Simulation summary

crystal  system  functional  remark  result
amorphous InGaZnO$_4$ quenched at 270 K/ps  Ga atom (bonded to 4 O; 2.37 Å from the defect) at interstitial H (charge -1; as a hydroxyl; nearest metals Ga at 2.4 Å, In at 2.6 Å, In at 2.6 Å, Zn at 3.0 Å and Ga at 3.2 Å)  r²SCAN  not checked against measurements; a learned potential made the glass; it may ionize in a larger cell; metals trap two of the electrons, and in HSE06 such forms are almost never as stable as charge +1; includes a lasting rearrangement of the glass; without the cell's charged background, about 0.2 eV higher per unit of positive charge; with the core hole its sign may differ  Ga 1s binding energy shift without final-state effects, relative to the Ga average in the defect-free film 0.06 eV; initial-state ΔBE(Ga 1s) vs. the same atom without the defect 0.24 eV
amorphous Si$_3$N$_4$ surface with 4.3 NH$_2$ and 4.3 NH groups per nm²  Cl atom (bonded to Ta; accepting an H bond from N; one of 5 alike) of intact adsorbed TaCl5, adsorption density 0.86 nm⁻²  r²SCAN+rVV10  one small patch, and a learned potential made the glass; the surface is metastable, as it has a lower form; a bond of the surface opens  interatomic distance between bonded Cl and Ta atoms 2.45 Å; H···A contact length of the accepted hydrogen bond (D = N) 2.17 Å; perpendicular height above the outermost heavy atom of the adsorbate-free substrate 1.0 Å
gallium-doped Hf$_{0.5}$Zr$_{0.5}$O$_2$, antipolar orthorhombic phase (Pbca), 6.25% of cation sites doped, 1.56% of oxygen sites vacant as compensation  epitaxially strained to the (001) plane of the polar phase at +1% biaxial strain, in its own lowest-energy orientation, single Hf$_{15}$Zr$_{15}$Ga$_2$O$_{63}$ SQS  GGA-PBEsol  not checked against measurements  minimum pseudocubic lattice parameter 4.961 Å; intermediate edge length of the pseudocubic cell 5.073 Å; length of the longest pseudocubic cell edge 5.288 Å
trifluoroacetylacetone (enol) adsorbed on α-cristobalite SiO2(101) with 2.4 OSiMe3 and 2.4 OH per nm²  coverage 0.61 per nm², intact  HSE06-D3//r²SCAN+rVV10  not checked against measurements; distant slab atoms move, so it may depend on the cell's size; one of several forms of this termination; at best metastable, as a reacted form is lower in r2SCAN+rVV10  adsorption energy E$_{ads}$ (negative = exothermic) -0.68 eV
yttrium-doped ZrO$_2$, antipolar orthorhombic phase (Pbca), 6.25% of cation sites doped, 1.56% of oxygen sites vacant as compensation  epitaxially strained to the (111) plane of the polar phase at -3% biaxial strain, in its own lowest-energy orientation, single Zr$_{30}$Y$_2$O$_{63}$ SQS  r²SCAN+rVV10  -  effective coordination number of yttrium 6.4; d$_{mean}$(Y), bond length 2.229 Å; effective coordination number of zirconium 6.7; d$_{mean}$(Zr), bond length 2.125 Å; effective coordination number of oxygen 3.4; d$_{mean}$(O), bond length 2.128 Å
5-atom tin cluster on the (110) surface of tungsten  putative global minimum, unreacted with the surface  RPBE  the same calculation in r2SCAN+rVV10 missed its lab check  energy gain per atom on clustering of isolated adatoms (positive if clustering is favourable) 0.10 eV; energy to remove one atom from the cluster as an isolated adatom 0.00 eV; E$_{bind}$ per atom, free-atom reference (positive = stable) 3.99 eV; fragmentation energy into adsorbed clusters of 3 and 2 atoms -0.04 eV
sapphire (alumina)  N at the O position paired with C at the O position, charge 0, spin 1/2, about C1 symmetry, nucleus: Al with 5 O at 1.84 to 2.01 Å and 1 N at 1.92 Å, 2.81 Å from the atom with the most spin  r²SCAN on HSE06 geometries  the sign means little, as η is near 1  ²⁷Al C$_Q$ 4.37 MHz
amorphous indium gallium oxide with an atomic In:Ga ratio of 1:1  In atom (with a share of the trapped electrons; neighbours O at 2.07, 2.13, 2.20 and 2.22 Å; nearest metal Ga at 2.99 Å; 1.97 Å from the defect) at an O vacancy (charge 0; the missing O was bonded to 3 In; nearest metals In at 1.8 Å, In at 2.0 Å, In at 2.0 Å, Ga at 3.2 Å and In at 3.6 Å)  r²SCAN ΔSCF  not checked against measurements; a learned potential made the glass  In 3d core-level binding energy shift relative to the In average in the defect-free film 0.19 eV